Crystal	Space group	Functional	Remark	Bulk modulus B_0 [GPa]
MgSr	Pm-3m	DFT (PBEsol)	-	21
Mn4Co3Fe	No. 123	DFT (r2SCAN)	doubtful	163